Simulation summary

Crystal	Symmetry	Theory	Mean velocity of electrons over their first 50 nm at 100 kV/cm and 600 K [10⁷ cm/s]	Drift velocity of electrons at 100 kV/cm and 600 K [10⁷ cm/s]
As1 K1 Mg1	P4/nmm	ensemble Monte Carlo (on r2SCAN's valleys corrected by HSE06)	1.46	0.72
chalcopyrite MgGeAs2	-	ensemble Monte Carlo (on r2SCAN's valleys corrected by HSE06)	0.40	0.21
Bi2GeO5	Cmc21	ensemble Monte Carlo (on r2SCAN's valleys corrected by HSE06)	0.10	0.10